Within HSE06, 2H delafossite AgCoO2 is found to have a calculated bandgap of 2.6 eV. TaNbO5 in P2/m was studied in HSE06, where its calculated bandgap equals 4.1 eV. Within HSE06@PBE, the (111) surface plane of cubic K2S in Fm-3m (film 12.5 angstroms in thickness) is found to have a calculated bandgap of 3.1 eV. Within r2SCAN+D3(BJ), tetragonal Na3Cl2Br in I4/mmm is found to have a calculated bandgap of 5.5 eV.